When TaAlSn (Imma) is calculated with hybrid DFT (HSE06) (remark: doubtful: the cell and its end members may not have kept one structure), the ΔH_mix relative to TaSn2 (I4/mcm) and TaAl2 (I4/mcm) is 26.70 meV per atom.